First-principles data

- GeO (Pca21), electrons: r2SCAN + spin-orbit coupling thermoelectric power (TEP) at 900 K with doping of 1e+18 per cubic centimetre -783 uV/K, thermoelectric power (TEP) at 900 K with doping of 1e+19 per cubic centimetre -585 uV/K, thermoelectric power (TEP) at 900 K with doping of 1e+20 per cubic centimetre -388 uV/K, thermoelectric power (TEP) at 900 K with doping of 1e+21 per cubic centimetre -201 uV/K
- Ba2PdO3 (Immm), p-type conduction: HSE06 + spin-orbit coupling thermoelectric power (TEP) at 900 K with doping of 1e+18 per cubic centimetre 749 uV/K, thermoelectric power (TEP) at 900 K with doping of 1e+19 per cubic centimetre 551 uV/K, thermoelectric power (TEP) at 900 K with doping of 1e+20 per cubic centimetre 354 uV/K, thermoelectric power (TEP) at 900 K with doping of 1e+21 per cubic centimetre 175 uV/K
- holmium arsenide (HoAs) (Fm-3m), p-type conduction: r2SCAN + spin-orbit coupling (remark: The undoped crystal's own electrons and holes change the coefficient by 10 μV/K or more up to 10²⁰ per cm³ at 300 K, up to 10²¹ at 600 K and up to 10²¹ at 900 K, and the second set's often at heavier doping and lower temperature too. Those values, of which some even have their sign reversed, hang on the overlap, and on giving electrons and holes the same relaxation time. r2SCAN can close a real gap. In the DFT code and without spin-orbit coupling, HSE06 gives these bands no gap) thermoelectric power (TEP) at 900 K with doping of 1e+18 per cubic centimetre -19 uV/K, thermoelectric power (TEP) at 900 K with doping of 1e+19 per cubic centimetre -18 uV/K, thermoelectric power (TEP) at 900 K with doping of 1e+20 per cubic centimetre -15 uV/K, thermoelectric power (TEP) at 900 K with doping of 1e+21 per cubic centimetre 28 uV/K
- Li2AlO(BO3) (P21/c), holes: r2SCAN + spin-orbit coupling (remark: The holes are so heavy that they may hop rather than move in bands, which the calculation assumes) thermoelectric power (TEP) at 900 K with doping of 1e+18 per cubic centimetre 841 uV/K, thermoelectric power (TEP) at 900 K with doping of 1e+19 per cubic centimetre 642 uV/K, thermoelectric power (TEP) at 900 K with doping of 1e+20 per cubic centimetre 444 uV/K, thermoelectric power (TEP) at 900 K with doping of 1e+21 per cubic centimetre 243 uV/K
- Be2Ge2AsP3 (C2), p-type conduction: HSE06 + spin-orbit coupling thermoelectric power (TEP) at 900 K with doping of 1e+18 per cubic centimetre 642 uV/K, thermoelectric power (TEP) at 900 K with doping of 1e+19 per cubic centimetre 445 uV/K, thermoelectric power (TEP) at 900 K with doping of 1e+20 per cubic centimetre 257 uV/K, thermoelectric power (TEP) at 900 K with doping of 1e+21 per cubic centimetre 104 uV/K
- orthorhombic sodium tetrafluoroborate, p-type conduction: HSE06 + spin-orbit coupling (remark: The holes are so heavy that they may hop rather than move in bands, which the calculation assumes) thermoelectric power (TEP) at 900 K with doping of 1e+18 per cubic centimetre 922 uV/K, thermoelectric power (TEP) at 900 K with doping of 1e+19 per cubic centimetre 724 uV/K, thermoelectric power (TEP) at 900 K with doping of 1e+20 per cubic centimetre 525 uV/K, thermoelectric power (TEP) at 900 K with doping of 1e+21 per cubic centimetre 327 uV/K
- claudetite (As2O3) (P21/c), holes: HSE06 + spin-orbit coupling thermoelectric power (TEP) at 900 K with doping of 1e+18 per cubic centimetre 795 uV/K, thermoelectric power (TEP) at 900 K with doping of 1e+19 per cubic centimetre 597 uV/K, thermoelectric power (TEP) at 900 K with doping of 1e+20 per cubic centimetre 399 uV/K, thermoelectric power (TEP) at 900 K with doping of 1e+21 per cubic centimetre 206 uV/K
- Ca2AgScTe4 (P2/m), p-type conduction: HSE06 + spin-orbit coupling thermoelectric power (TEP) at 900 K with doping of 1e+18 per cubic centimetre 265 uV/K, thermoelectric power (TEP) at 900 K with doping of 1e+19 per cubic centimetre 393 uV/K, thermoelectric power (TEP) at 900 K with doping of 1e+20 per cubic centimetre 218 uV/K, thermoelectric power (TEP) at 900 K with doping of 1e+21 per cubic centimetre 91 uV/K